We ran DSH on a neutral vacant fluorine site (Va_F) (site 2 of 3) in MgAuF5 in P-1 (28-atom cell) and found that its calculated energy separation between the highest filled and lowest empty states is 6.231 eV, its M_tot per cell is 1 μ_B and its maximum site-projected spin moment is 0.585 μ_B.